DFT results

C [Fd-3m, no. 227], H_i–N_C complex, N↑ − N↓ equivalent to 1 μB at q = +1 and 0 μB at q = 0 / DFT-HSE06 (remark: such barriers missed their lab check, and real ones can be far lower) / classical barrier to hole trapping by the defect in charge state 0, from configuration-coordinate curves 0.21 eV / non-radiative hole-capture barrier by Marcus theory, starting from charge state 0 0.02 eV
InGaZnO4 [P2/m], Al on Ga's site next to a vacancy of Ga, with its cations ordered, net spin 1 μB at charge 0 and 0 μB at charge -1 / HISS (remark: one charge is never the lowest (negative U); such barriers missed their lab check, and real ones can be far lower) / Eb,n (classical, CC diagram, q = 0 before capture) 0.00 eV / activation barrier for capture of an electron at charge 0, Marcus model 0.00 eV / non-radiative hole-capture barrier by Marcus theory, starting from charge state -1 0.10 eV
theta-Al2O3, Si_Al, Al site type: 4 × O at mean 1.77 Å, spin polarization 1 μB at q = 0 and 0 μB at q = -1 / DFT-r2SCAN (remark: one charge is never the lowest (negative U); such barriers missed their lab check, and real ones can be far lower) / Eb,n (classical, CC diagram, q = 0 before capture) 0.34 eV / classical barrier to hole trapping by the defect in charge state -1, from configuration-coordinate curves 1.88 eV
wurtzite GaN, Mg_Ga–Be_Ga complex, N↑ − N↓ equivalent to 0 μB at q = 0 and 1 μB at q = -1 / HISS (remark: one charge is never the lowest (negative U); the spin is unsure; the carrier changes its orbital on the way; one vibration describes it poorly; such barriers missed their lab check, and real ones can be far lower) / classical barrier to hole trapping by the defect in charge state -1, from configuration-coordinate curves 0.67 eV
C-type Sc2O3, Zr_Sc, Sc site type: 6 × O at mean 2.12 Å, spin polarization 1 μB at q = 0 and 0 μB at q = -1 / DFT-r2SCAN (remark: one charge is never the lowest (negative U); such barriers missed their lab check, and real ones can be far lower) / Eb,n (classical, CC diagram, q = 0 before capture) 0.18 eV
wurtzite AlN [P63mc], Ca on Al's site next to interstitial H, net spin 1 μB at charge +1 and 0 μB at charge 0 / DD-r²SCAN (remark: from an extrapolated curve; such barriers missed their lab check, and real ones can be far lower) / classical barrier to hole trapping by the defect in charge state 0, from configuration-coordinate curves 0.01 eV
beta-Ga2O3 [C2/m, no. 12], V_Ga–Zr_Ga complex, Ga sites with 4 O ligands, mean bond length 1.84 Å, and 4 O ligands, mean bond length 1.84 Å, net spin moment 1 μB when the charge is -1 and 0 μB when it is -2, metastable geometry at charge -1 / DFT-r2SCAN (remark: it has rearranged away from the named sites; one charge is never the lowest (negative U); such barriers missed their lab check, and real ones can be far lower) / Eb,n (classical, CC diagram, q = -1 before capture) 0.28 eV
diamond cubic Si, Cr_i–B_Si complex, N↑ − N↓ equivalent to 4 μB at q = +1 and 5 μB at q = 0 / DFT-HSE06 (remark: from an extrapolated curve; such barriers missed their lab check, and real ones can be far lower) / classical barrier to hole trapping by the defect in charge state 0, from configuration-coordinate curves 0.03 eV
4H-SiC, Mg_Si–Mg_Si complex, Si h site and Si k site, spin polarization 3 μB at q=-1, 2 μB at q=-2, metastable atomic arrangement at q=-2 / HISS (remark: the spin is unsure; the pair isn't bound at some charges; from an extrapolated curve; such barriers missed their lab check, and real ones can be far lower) / Eb,n (classical, CC diagram, q = -1 before capture) 1.43 eV / classical barrier to hole trapping by the defect in charge state -2, from configuration-coordinate curves 0.55 eV
rutile TiO2 [P42/mnm], Cu on Ti's site, net spin 3 μB at charge 0 and 2 μB at charge -1 / DFT-HSE06 (remark: the same atoms are lower as another defect; depends on the cell's size; from an extrapolated curve; such barriers missed their lab check, and real ones can be far lower) / Eb,n (classical, CC diagram, q = 0 before capture) 1.33 eV / activation barrier for capture of an electron at charge 0, Marcus model 0.73 eV
wurtzite ZnO, H_i–Sn_Zn complex, net spin moment: 0 μB for charge +3, 1 μB for charge +2, metastable defect configuration for charge +3 / DFT-r2SCAN (remark: one charge is never the lowest (negative U); the pair isn't bound at some charges; one vibration describes it poorly; from an extrapolated curve; such barriers missed their lab check, and real ones can be far lower) / Eb,n (classical, CC diagram, q = +3 before capture) 0.00 eV
alpha-quartz SiO2 [P3221], Hf on Si's site next to interstitial F, net spin 0 μB at charge +1 and 1 μB at charge 0, in a metastable form at charge +1 / DFT-r2SCAN (remark: the same atoms are lower as another defect; one vibration describes it poorly; one charge would lose its carrier to a band; from an extrapolated curve; such barriers missed their lab check, and real ones can be far lower) / Eb,n (classical, CC diagram, q = +1 before capture) 0.98 eV
MgO [Fm-3m], interstitial H, net spin 0 μB at charge +1 and 1 μB at charge 0 / DFT-r2SCAN (remark: one charge is never the lowest (negative U); one vibration describes it poorly; such barriers missed their lab check, and real ones can be far lower) / classical barrier to hole trapping by the defect in charge state 0, from configuration-coordinate curves 0.33 eV
monoclinic ZrO2, C_O, O site, CN = 3 (Zr), d_avg = 2.09 Å, M = 2 μB (q = +2), 1 μB (q = +1), metastable at q = +2 / HISS (remark: one charge is never the lowest (negative U); the host also self-traps holes; such barriers missed their lab check, and real ones can be far lower) / classical barrier to hole trapping by the defect in charge state +1, from configuration-coordinate curves 1.25 eV / non-radiative hole-capture barrier by Marcus theory, starting from charge state +1 1.30 eV
HfZrO4 [Pc], vacancy of O next to interstitial H, on the O site with 2 Hf + 1 Zr neighbours at a mean 2.11 Å, net spin 0 μB at charge +3 and 1 μB at charge +2 / HISS (remark: one charge is never the lowest (negative U); the pair isn't bound at some charges; from an extrapolated curve; such barriers missed their lab check, and real ones can be far lower) / Eb,n (classical, CC diagram, q = +3 before capture) 0.16 eV
BN [F-43m, no. 216], Cr_B, N↑ − N↓ equivalent to 4 μB at q = -1 and 5 μB at q = -2 / HISS (remark: such barriers missed their lab check, and real ones can be far lower) / Eb,n (classical, CC diagram, q = -1 before capture) 0.02 eV / activation barrier for capture of an electron at charge -1, Marcus model 0.02 eV
C-type Y2O3, Zn_Y, Y site type: 6 × O at mean 2.28 Å, spin polarization 1 μB at q = 0 and 0 μB at q = -1 / HISS (remark: the same atoms are lower as another defect; such barriers missed their lab check, and real ones can be far lower) / Eb,n (classical, CC diagram, q = 0 before capture) 2.23 eV / activation barrier for capture of an electron at charge 0, Marcus model 2.23 eV
rutile SnO2 [P42/mnm], Zn on Sn's site, net spin 1 μB at charge -1 and 0 μB at charge -2 / HISS (remark: such barriers missed their lab check, and real ones can be far lower) / Eb,n (classical, CC diagram, q = -1 before capture) 0.08 eV / activation barrier for capture of an electron at charge -1, Marcus model 0.09 eV / non-radiative hole-capture barrier by Marcus theory, starting from charge state -2 0.05 eV
quartz-type GeO2, V_O, N↑ − N↓ equivalent to 0 μB at q = +2 and 1 μB at q = +1 / DFT-r2SCAN (remark: one charge is never the lowest (negative U); one vibration describes it poorly; from an extrapolated curve; such barriers missed their lab check, and real ones can be far lower) / Eb,n (classical, CC diagram, q = +2 before capture) 0.44 eV / activation barrier for capture of an electron at charge +2, Marcus model 0.07 eV / non-radiative hole-capture barrier by Marcus theory, starting from charge state +1 0.03 eV
ZB GaAs, V_Ga–As_Ga complex, N↑ − N↓ equivalent to 1 μB at q = 0 and 0 μB at q = -1 / HISS (remark: the carrier changes its orbital on the way; from an extrapolated curve; such barriers missed their lab check, and real ones can be far lower) / Eb,n (classical, CC diagram, q = 0 before capture) 0.51 eV
polar orthorhombic HfO2 [Pca21, no. 29], N_O, O site type: 4 × Hf at mean 2.18 Å, spin polarization 0 μB at q = +7 and 1 μB at q = +6 / DFT-r2SCAN (remark: it has rearranged away from the named sites; one charge is never the lowest (negative U); an unsure charge correction; one vibration describes it poorly; a lower structure may be missing; such barriers missed their lab check, and real ones can be far lower) / classical barrier to hole trapping by the defect in charge state +6, from configuration-coordinate curves 0.67 eV
tetragonal SrTiO3, Cr_Ti, N↑ − N↓ equivalent to 2 μB at q = 0 and 3 μB at q = -1 / DD-r²SCAN (remark: the carrier changes its orbital on the way; depends on the cell's size; may include a distortion of the host itself; such barriers missed their lab check, and real ones can be far lower) / Eb,n (classical, CC diagram, q = 0 before capture) 0.30 eV / activation barrier for capture of an electron at charge 0, Marcus model 0.36 eV / non-radiative hole-capture barrier by Marcus theory, starting from charge state -1 0.01 eV
zinc blende GaP, Sb_Ga, N↑ − N↓ equivalent to 1 μB at q = +1 and 0 μB at q = 0 / DD-r²SCAN (remark: such barriers missed their lab check, and real ones can be far lower) / classical barrier to hole trapping by the defect in charge state 0, from configuration-coordinate curves 1.58 eV / non-radiative hole-capture barrier by Marcus theory, starting from charge state 0 1.38 eV
zinc blende ZnSe [F-43m, no. 216], V_Zn, N↑ − N↓ equivalent to 1 μB at q = -1 and 0 μB at q = -2 / DD-r²SCAN (remark: such barriers missed their lab check, and real ones can be far lower) / Eb,n (classical, CC diagram, q = -1 before capture) 1.58 eV